First-principles data

Crystal	Theory	Remark	Harmonic heat capacity (500 K) [J/(g K)]	Harmonic heat capacity (600 K) [J/(g K)]
melt-quenched amorphous In2O3-Ga2O3 (molar ratio 65:35)	r2SCAN+rVV10	a learned potential made the glass	0.458	0.472